{"compound": "Hf3Fe2CoPt6", "space_group": "C2/m", "method": "HISS", "remark": "doubtful", "energy of mixing from HfCoPt2 and HfFePt2 in the P4/mmm structure [meV/atom]": 2.933}